[GGA-PBEsol] cubic Ba2 O6 Ta1 Ti1 (Fm-3m, cubic): volume = 13.2 Å³/atom